First-principles data

Formula; Space group; System; Method; ε⊥ (normal to the (110) plane) [%]
lanthanum silicide (La₃Si₂); P4/mbm; under biaxial strain of -1.5% in the (110) plane; GGA-PBE; 1.613
barium silver oxide (BaAg₂O₂); I4₁/amd; under biaxial strain of +1% in the (110) plane; GGA-PBEsol; -1.389
tetragonal lead titanium oxide; P4mm; under biaxial strain of +2% in the (110) plane; GGA-PBEsol; -1.025
strontium calcium cobalt oxide (SrCaCo₂O₄); I4/mmm; under biaxial strain of +0.75% in the (110) plane; GGA-PBE; -0.551
scandium zirconium carbide (ScZr₂C₃); I4/mmm; under biaxial strain of +3% in the (110) plane; DFT-LDA; -1.295
intermetallic Ta₄MoWCo₂; P4/mmm; under biaxial strain of +2.25% in the (110) plane; GGA-PBE; -1.869
alpha-pentatantalum trisilicide; -; under biaxial strain of -1% in the (110) plane; GGA-PBE; 0.702
iridium dioxide; P4₂/mnm; under biaxial strain of -2% in the (110) plane; r²SCAN; 1.167
As1 Ba1 Fe2 P1; I4mm; under biaxial strain of -3% in the (110) plane; GGA-PBEsol; 1.700
indium gallium phosphide (InGa₂P₃); I4̄m2; under biaxial strain of +0.75% in the (110) plane; GGA-PBEsol; -0.741